Calculated properties

BaSn3, (0001) film, about 8 Å thick / r²SCAN / WF 3.62 eV
Mg₂SeTe [R3̄m], (112̄0) slab, film thickness 6.0 Å / GGA-PBEsol / WF 4.55 eV
Pt₂In₃ [P3̄m1], (0001) slab, film thickness 11.1 Å / r²SCAN (remark: doubtful) / WF 4.20 eV
Fr₃Bi [Fm3̄m], (110) slab, film thickness 13.3 Å / BEEF-vdW (remark: doubtful) / WF 2.48 eV
LaIrGeN, (100) film, about 10 Å thick (on the ordered crystal's own axes), with Pd for the outermost Ir / HSE / WF 2.83 eV
Ti2Fe3Pt4 [C2/m], (001) surface, 23.0 Å film / GGA-PBEsol / WF 4.42 eV
ScAuGa [P6₃/mmc], (112̄0) slab, film thickness 6.6 Å / HSE / WF 4.53 eV
V₁₁Fe [Immm], (001) slab, film thickness 18.6 Å / GGA-PBEsol / WF 4.87 eV
Cu₂TiTe₃, two-dimensional crystal / r2SCAN-L / WF 4.48 eV
V₈W [I4/mmm], (101) slab, film thickness 11.3 Å / r²SCAN / WF 3.88 eV
ZrSnSe₄, Sc_Zr in a sheet, 1 in every 4 substituted / GGA-PBEsol / WF 6.04 eV
La₈PtAu₂, (110) slab, around 10 Å in thickness, indices relative to the ordered structure's axes / HSE / WF 2.76 eV
TiPt₃Si₆ [P3m1], (112̄0) slab, film thickness 7.6 Å / r²SCAN / WF 4.82 eV
SrAu2AgZn2 [P-3m1], (10-10) surface, 7.7 Å film / MS-B86bl / WF 4.17 eV
SrCo₄Ge₆, (001) slab, ~8 Å thick, indexed on the ordered crystal's axes, outermost Ge replaced by Pb / vdW-DF-cx / WF 4.35 eV
TaNbWMo, (110) film, about 9 Å thick, with Co for the outermost Mo / r²SCAN / WF 4.44 eV